amorphous Sb45Si15Te40 was studied in r2SCAN+rVV10 (remark: a learned potential made the glass), where its ρ equals 5.455 g/cc, its E-modulus equals 25.3 GPa, its mean number of nearest neighbours equals 2.87, its average bond length d_avg equals 2.768 angstrom and its formation energy equals 0.0622 eV per atom.